DFT results

- Ga2In5PSb6 in R3m: GGA-PBEsol second-order elastic constant C33 89.93 GPa, second-order elastic constant C44 20.79 GPa, Poisson's ratio from the Hill-averaged bulk and shear moduli 0.290, empirically estimated Vickers hardness 3.459 GPa
- Ag4Au in R-3m: GGA-PBEsol second-order elastic constant C33 198.9 GPa, second-order elastic constant C44 27.89 GPa, Poisson's ratio from the Hill-averaged bulk and shear moduli 0.374, longitudinal acoustic velocity (polycrystalline average) 3.781 km/s, transverse wave speed c_T in a polycrystalline solid 1.695 km/s, elastic Debye temperature θ_D 222.7 K